Simulation summary

Within r2SCAN+U, with HSE06's ε∞, Fe15O16 [P1] is found to have a low-frequency dielectric constant of 17.4. Within Boltzmann equation in r2SCAN, Pt<sub>3</sub>MgO<sub>6</sub> [Cmmm, orthorhombic] is found to have a relative coherence contribution to the lattice thermal conductivity at 300 K (BTE, r2SCAN) of 0.63 %, a lattice thermal conductivity anisotropy ratio κ<sub>max</sub>/κ<sub>min</sub> at 300 K (BTE, r2SCAN) of 1.71, a κ<sub>lat</sub> along the lowest-conductivity axis (T = 300 K, BTE, r²SCAN) of 22.48 W m-1 K-1, a mean relative phonon linewidth at 300 K (BTE, r2SCAN) of 0.97 % and a lattice thermal conductivity (κ<sub>xx</sub> + κ<sub>yy</sub> + κ<sub>zz</sub>)/3 at 300 K in r2SCAN of 30.3 W m-1 K-1. Ba<sub>3</sub>Na<sub>4</sub>P<sub>4</sub> [Immm, orthorhombic] was studied in Kwant, on bands from HSE06 with spin-orbit coupling (remark: or more, for an indirect gap, without phonons), where its zero-bias tunneling resistance equals 5 log₁₀ of Ω cm². InNaGeSe<sub>4</sub> [I-4, tetragonal] was studied in DFT-r2SCAN, where its formation energy from the elements equals -0.71 eV atom⁻¹. Ni<sub>2</sub>Te<sub>3</sub>O<sub>8</sub> [C2/c, monoclinic] was studied in r2SCAN+U, where its calculated density equals 5.64 g/cm^3 and its decomposition energy (negative if stable) equals -19 meV per atom. Within PBEsol, from the optical spectrum, V<sub>5</sub>SiB<sub>2</sub> T2 phase (wavelength: 350, thickness: 10) is found to have a free-carrier plasma frequency ω<sub>p</sub> of 2.91 eV. Ga<sub>2</sub>Si<sub>4</sub>O<sub>11</sub> [P1, triclinic] was studied in r2SCAN+rVV10, where its formation energy from the elements equals -2.71 eV atom⁻¹. Within DFT-r2SCAN, Ga<sub>2</sub>Au<sub>5</sub>Ag<sub>4</sub> [Pbam, orthorhombic] is found to have a B<sub>0</sub> of 118 GPa. GeMoO<sub>4</sub> [C2/m, monoclinic] (temperature: 300) was studied in DFT-HSE06, where its HSE06-BTE ratio of four-phonon to total scattering for heat-conducting modes at T = 300 K equals 2.2 % and its phonon mean free path at 50% cumulative lattice thermal conductivity at 300 K (BTE, HSE06) equals 53.3 nm. A (100) slab of Pd<sub>6</sub>Si [Cmcm, orthorhombic] was studied in DFT-r2SCAN, where its surface energy equals 1.54 J/m2. Within r2SCAN+rVV10, cubic Ca<sub>3</sub>N<sub>2</sub> is found to have a volume per atom of 18.4 Å3/atom. ZnSc<sub>3</sub>C [Imma, orthorhombic] was studied in DFT-r2SCAN, where its electrical resistivity of a square nanowire 8 nm wide at 300 K (r2SCAN, with any SOC correction) equals 157.1 uOhm cm, its electron transport relaxation time τ<sub>tr</sub> at 300 K (Drude model, r2SCAN, incl. any SOC correction) equals 6.2 fs, its Ziman resistivity ρ<sub>e</sub>-ph at T = 77 K (r²SCAN plus SOC correction, if any) equals 28.69 uOhm cm, its unscreened plasma frequency (r2SCAN, spin-orbit corrected where applicable) equals 2.08 eV, its phonon-limited TCR at 300 K equals 0.379 % per K and its r2SCAN electrical resistivity anisotropy ratio (max/min, including any SOC correction) equals 2.03. Ti<sub>2</sub>BaAs<sub>2</sub>O [P4/mmm, tetragonal] was studied in DFT-r2SCAN, where its calculated density equals 5.48 g/cm^3, its decomposition energy (negative if stable) equals -35 meV per atom, its cohesive energy of the solid equals 5.15 eV atom⁻¹ and its DOS at the Fermi level equals 0.12 per eV per atom. In<sub>2</sub>MgCu<sub>2</sub>S<sub>5</sub> [Cm, monoclinic] was studied in DFT-r2SCAN, where its κ<sub>ph</sub>,a (300 K, r2SCAN BTE) equals 5.17 W m-1 K-1, its r2SCAN lattice thermal conductivity κ<sub>L</sub> in the b direction at 300 K from the phonon Boltzmann equation equals 6.35 W m-1 K-1, its phonon thermal conductivity along the c axis at 300 K from r2SCAN Boltzmann transport calculations equals 5.26 W m-1 K-1, its phonon MFP at 50% of cumulative κ<sub>L</sub> at 300 K from the Boltzmann transport equation with r2SCAN equals 147.3 nm, its directionally averaged lattice thermal conductivity κ<sub>l</sub> at 300 K for a monoisotopic composition (Peierls–Boltzmann equation, r2SCAN) equals 5.62 W m-1 K-1 and its four-phonon contribution to the total scattering rate of heat-carrying phonons at 300 K (BTE, r2SCAN) equals 16.5 %. MgCdZn2Se4 [I-42m] was studied in DFT-r2SCAN, where its calculated density equals 4.84 g/cm^3, its decomposition energy (negative if stable) equals 16 meV per atom and its cohesive energy of the solid equals 2.95 eV atom⁻¹. Within DFT-r2SCAN, a (310) slab of AlAuCu<sub>4</sub> [C2/m, monoclinic] is found to have a surface energy of 1.32 J/m2. Ho2Ge2O7 [Fd-3m] was studied in DFT-r2SCAN, where its calculated density equals 8.09 g/cm^3 and its decomposition energy (negative if stable) equals -51 meV per atom. Within DFT-HSE06, Mg2ZnAs2 [P3m1] is found to have a computed minimum direct band gap of 1.43 eV. Fe<sub>6</sub>BP [P2<sub>1</sub>/m, monoclinic] was studied in DFT-r2SCAN, where its formation energy from the elements equals -0.17 eV atom⁻¹. The (100) surface of Cd2ZnSe2S [Imm2] was studied in DFT-r2SCAN, where its E<sub>vac</sub> − E<sub>VBM</sub> equals 5.99 eV. HgMgSi<sub>2</sub>P<sub>4</sub> [I-4, tetragonal] was studied in r2SCANh, where its optical dielectric constant equals 9.15, its lowest optical phonon frequency ω<sub>opt</sub>(Γ) equals 72 1/cm and its top of the phonon spectrum at Γ with the LO–TO correction applied equals 517 1/cm. Within DFT-r2SCAN, SnTiO<sub>4</sub> [Cmm2, orthorhombic] is found to have a net magnetization of 0.00 Bohr magnetons per atom. Within DFT-r2SCAN, W<sub>3</sub>Ta<sub>4</sub>Ti [Pmmm, orthorhombic] is found to have a net magnetization of 0.00 Bohr magnetons per atom. Within r2SCAN+rVV10, from the optical spectrum, YCa<sub>2</sub>Se<sub>3</sub> [P-3m1, trigonal] is found to have a free-carrier plasma frequency ω<sub>p</sub> of 3.29 eV.